Calculated properties

With PBE, we obtain for Sc4InAlN6 (space group C2/m) an atomic volume of 11.3 Å³/atom. Calculations on CsBiMo2O8 (space group P-3m1) with PET-OMat-S (machine-learned potential) yield an atomic volume of 23.2 Å³/atom. With GFN1-xTB (tight binding), we obtain for zinc-blende GeC (space group F-43m) (+1.2% uniaxial strain along [111]) an atomic volume of 12.5 Å³/atom. With PBE+D3(BJ), we obtain for ordered MoS1.5Te0.5 (space group P3m1) (ε_[0001] = +3%, uniaxial) an atomic volume of 19.3 Å³/atom. With PBE, we obtain for LaBiLu2O6 (space group Pm) an atomic volume of 14.8 Å³/atom. Calculations on PtCo3Ge2Si2 (space group Pm) with r2SCAN yield an atomic volume of 13.0 Å³/atom. Calculations on CuPt-ordered InGaSb2 (space group R3m) (-1% biaxial strain in the (0001) plane) with PBEsol yield an atomic volume of 31.1 Å³/atom. With MACE-MPA-0+D3(BJ) (machine-learned potential), we obtain for ordered GaTe0.5Se0.5 (space group P-6m2) (under 4 GPa pressure) an atomic volume of 24.7 Å³/atom. Calculations on BiAsSe2Te (space group R3m) with PBE+D3(BJ) yield an atomic volume of 26.6 Å³/atom. Calculations on BaAu4Bi2 (space group R-3m) (-2% equibiaxial strain in (0001)) with PBE yield an atomic volume of 27.8 Å³/atom. Calculations on hollandite-type RbRu4O8 with PET-OMAD-S (machine-learned potential) yield an atomic volume of 11.9 Å³/atom. Calculations on RhCo2Ni (space group Pmm2) (ε_[010] = -1.2%, uniaxial) with PET-OMat-S (machine-learned potential) yield an atomic volume of 11.7 Å³/atom.